Simulation summary

- CoNiAl2 (P4/mmm), +2.4% biaxial strain in the (100) plane, other dimensions held: DFT (LDA) frequency of the lowest Γ-point optical mode (negative values denote imaginary frequencies) 171.3 cm-1
- CdZn3S2Se2 (P3m1), -3.6% biaxial strain in the (0001) plane, other dimensions held: DFT-PBE frequency of the lowest Γ-point optical mode (negative values denote imaginary frequencies) 25.51 cm-1
- rutile tungsten dioxide (P42/mnm): DFT-r2SCAN frequency of the lowest Γ-point optical mode (negative values denote imaginary frequencies) 130.3 cm-1
- cubic magnesium stannide: DFT-PBEsol frequency of the lowest Γ-point optical mode (negative values denote imaginary frequencies) 190.5 cm-1
- rhombohedral ordered In0.75Al0.25P (R3m): DFT-PBEsol frequency of the lowest Γ-point optical mode (negative values denote imaginary frequencies) 43.83 cm-1
- tetragonal NaCuSe (P4/nmm), +2.4% uniaxial strain along [110]: PET-MAD-S 1.6 (machine-learned potential) frequency of the lowest Γ-point optical mode (negative values denote imaginary frequencies) 54.91 cm-1
- TiS2 (P-3m1): DFT (LDA) frequency of the lowest Γ-point optical mode (negative values denote imaginary frequencies) 197.2 cm-1
- Si2GeSn (Pmm2), +1% biaxial strain in the (001) plane: DFT (LDA) frequency of the lowest Γ-point optical mode (negative values denote imaginary frequencies) 77.24 cm-1
- Ge2SiC (Pmm2), -1% uniaxial strain along [010]: DFT-PBE frequency of the lowest Γ-point optical mode (negative values denote imaginary frequencies) 129.4 cm-1
- Ga2AlP2Sb (P3m1): PET-OMat-S (machine-learned potential) frequency of the lowest Γ-point optical mode (negative values denote imaginary frequencies) 53.39 cm-1
- wurtzite magnesium sulfide (P63mc): DFT-PBEsol frequency of the lowest Γ-point optical mode (negative values denote imaginary frequencies) 85.13 cm-1, mean high-frequency relative permittivity 4.139, directionally averaged long-wavelength refractive index 2.034, birefringence Δn (ne − no) 0.029 [measured: MgS (Fm-3m): refractive index 2.271 (at 589 nm, 298 K); MgS (rock-salt, Fm-3m): electronic permittivity 5.11]
- 3R-gallium selenide, -1.2% biaxial strain in the (0001) plane: PET-OMAD-S+D3(BJ) (machine-learned potential) frequency of the lowest Γ-point optical mode (negative values denote imaginary frequencies) 49.09 cm-1
- Co4NiRuCu2 (P2/m): PET-OMat-S (machine-learned potential) frequency of the lowest Γ-point optical mode (negative values denote imaginary frequencies) 88.46 cm-1
- orthorhombic silicon carbide (Pmma): GFN1-xTB (tight binding) (remark: doubtful: it relaxed to a cell whose proportions differ from the given one's by over 8%) frequency of the lowest Γ-point optical mode (negative values denote imaginary frequencies) 165.8 cm-1
- BiSbSeTe2, sheet, +4% biaxial strain in its plane: DFT (LDA) frequency of the lowest Γ-point optical mode (negative values denote imaginary frequencies) 43.25 cm-1
- AlB2-type yttrium diboride, +2% biaxial strain in the (0001) plane: DFT-r2SCAN frequency of the lowest Γ-point optical mode (negative values denote imaginary frequencies) 341.7 cm-1